Within LAK on r²SCAN geometries, a Zn atom (bonded to 3 O; to 4 O without the defect; 3.73 Å from the defect) at an O vacancy (charge +2; the missing O was bonded to 1 In, 1 Ga and 1 Zn; nearest metals Zn at 2.1 Å, In at 2.5 Å, Ga at 3.0 Å, Ga at 3.1 Å and Ga at 3.5 Å) in InGaZnO4 (amorphous, quench rate = 270 K/ps) (remark: such values missed their lab check; a learned potential made the glass) is found to have a zinc-67 quadrupolar coupling C_Q of 43.3 MHz.